DFT results

La2Ag3Cu (space group Cm) by DFT (PBEsol) -> lowest ω_opt(Γ) (< 0 if imaginary) 53.41 cm^-1, e-ph coupling constant 0.532, mean free path of electrons at 300 K 3.860 nm
RbCd5 (space group P6/mmm) by DFT (PBEsol) -> lowest ω_opt(Γ) (< 0 if imaginary) 51.01 cm^-1, 300 K lattice-scattering resistivity in the basal plane 54.55 uOhm cm, ρ_ph(300 K) along c 13.92 uOhm cm, e-ph coupling constant 0.845, mean free path of electrons at 300 K 5.881 nm